With PBEsol+DMFT, we obtain for a C atom occupying a N lattice site (next to 1 Hf and 5 Zr) in Hf2Zr3NbN6 [P4mm, No. 99] (C doping level: 16.7%) a largest screened d-shell local moment in the paramagnetic phase of 0.147 μ_B and a largest equal-time local magnetic moment of any d shell of 1.615 μ_B.

With PBEsol+DMFT, we obtain for MnFe5CoNi [Immm, No. 71] a largest screened d-shell local moment in the paramagnetic phase of 2.769 μ_B and a largest equal-time local magnetic moment of any d shell of 3.185 μ_B.

Calculations on Rh2CoSn [I4/mmm, No. 139] with PBEsol+DMFT yield a largest screened d-shell local moment in the paramagnetic phase of 1.772 μ_B and a largest equal-time local magnetic moment of any d shell of 1.952 μ_B.

With PBEsol+DMFT, we obtain for Cr2As(001) surface [P4/nmm, No. 129] (12.4 Å thick film) a largest screened d-shell local moment in the paramagnetic phase of 2.066 μ_B and a largest equal-time local magnetic moment of any d shell of 2.740 μ_B.

Calculations on Mn substituting for Ru in LaRuIrB2 [I-4m2] (20% Mn) with PBEsol+DMFT yield a largest screened d-shell local moment in the paramagnetic phase of 0.667 μ_B and a largest equal-time local magnetic moment of any d shell of 1.971 μ_B.

Calculations on a (110) film of MoO2 (about 10 Å thick, with Se for the outermost O) with PBEsol+DMFT yield a largest screened d-shell local moment in the paramagnetic phase of 0.267 μ_B, a largest equal-time local magnetic moment of any d shell of 1.735 μ_B and a QP mass enhancement of 1.277.

With PBEsol+DMFT, we obtain for Ti2TaZn6(10-10) surface [P6/mmm, No. 191] (6.3 Å thick film) a largest screened d-shell local moment in the paramagnetic phase of 0.638 μ_B, a largest equal-time local magnetic moment of any d shell of 1.837 μ_B and a QP mass enhancement of 1.385.

With PBEsol+DMFT, we obtain for NiAlNO [P4/nmm] a largest screened d-shell local moment in the paramagnetic phase of 0.198 μ_B, a largest equal-time local magnetic moment of any d shell of 1.173 μ_B and a QP mass enhancement of 1.406.

With PBEsol+DMFT, we obtain for NiSe2O5 [C2/c, No. 15] a largest screened d-shell local moment in the paramagnetic phase of 1.886 μ_B and a largest equal-time local magnetic moment of any d shell of 1.919 μ_B.

Calculations on Hf2VSnS8 [P2/m, No. 10] with PBEsol+DMFT yield a largest screened d-shell local moment in the paramagnetic phase of 1.078 μ_B and a largest equal-time local magnetic moment of any d shell of 1.864 μ_B.

Calculations on Fe7Al4Ge6 [Im-3m, No. 229] with PBEsol+DMFT yield a largest screened d-shell local moment in the paramagnetic phase of 1.125 μ_B and a largest equal-time local magnetic moment of any d shell of 1.949 μ_B.

Calculations on CoPt [P21/m, No. 11] with PBEsol+DMFT yield a largest screened d-shell local moment in the paramagnetic phase of 1.287 μ_B, a largest equal-time local magnetic moment of any d shell of 1.797 μ_B and a QP mass enhancement of 2.721.